First-principles data

When tetragonal FeGa2Se4 (I-4, No. 82) is calculated with DFT-r2SCAN, the Weiss constant θ is -30 K.

When ScW2Tc3 (P4/mmm) is calculated with DFT-r2SCAN, the ρλ along the worst axis is 28.1 ×10⁻¹⁶ Ω m².